r²SCAN run on Mg₄SrBaN₄ [P3̄m1, No. 164] finished: formation energy = -0.8 eV per atom